Simulation summary

interstitial C near the SiO2/4H-SiC interfaces on both polar faces (model 3), depth 1.3 Å in the amorphous SiO2 from interface 1 with the Si-face (0001) 4H-SiC, bonds to 1 O and 1 Si when charged +2, to 1 O and 2 Si when charged -2 | DFT-HSE06 (remark: one site in one model) | net spin polarization N↑ − N↓ in charge state +1 1 μB | nearest-neighbor distance of the C atom, to O, charge state +1 1.164 Å | intrinsic atomic orbital (IAO) partial charge of C in charge state +1 0.01 e | Hirshfeld spin moment of the O atom carrying the most spin, charge state +1 0.35 μB
interstitial H near the SiO2/GaN(1-100) interface, on the a-SiO2 side, 4.6 Å from interface 1, bonds: 1 O at charge +1, 1 Si at charge -1 | DFT-HSE06 (remark: one site in one model; its depth differs with its charge) | net spin polarization N↑ − N↓ in charge state +1 0.00 μB | nearest-neighbor distance of the H atom, to O, charge state +1 1.056 Å | intrinsic atomic orbital (IAO) partial charge of H in charge state +1 0.40 e
interstitial H near the Al2O3–GaAs(001) interface (As-terminated GaAs), 2.4 Å into the GaAs from interface 2, the lower As-terminated (001) face of GaAs against Al2O3, bonded to 1 As at charge +1, bonded to 1 Ga at charge -1 | DFT-HSE06 (remark: one site in one model) | net spin polarization N↑ − N↓ in charge state 0 1 μB | nearest-neighbor distance of the H atom, to As, charge state 0 1.563 Å | intrinsic atomic orbital (IAO) partial charge of H in charge state 0 -0.03 e | Hirshfeld spin moment of the Ga atom carrying the most spin, charge state 0 0.33 μB
Si dangling bond (backed by three O) with Sb in place of the Si near the interface of SiO2 on Si0.5Ge0.5(001) strained to Si, 3.2 Å deep in a-SiO2, measured from interface 2 | DFT-HSE06 (remark: one site in one model) | net spin polarization N↑ − N↓ in charge state 0 0.00 μB | nearest-neighbor distance of the Sb atom, to O, charge state 0 1.928 Å | intrinsic atomic orbital (IAO) partial charge of Sb in charge state 0 1.58 e